{"compound": "LiPd₂Be₁₃B₂", "space_group": "Amm2, orthorhombic", "method": "r2SCAN", "heat of formation [eV atom⁻¹]": -0.20}
{"compound": "Cs2GeO3", "space_group": "Cmcm", "method": "r²SCAN0", "calculated smallest direct gap [eV]": 5.89, "crystal density [g/cm3]": 4.86, "energy relative to competing phases [meV atom⁻¹]": 34}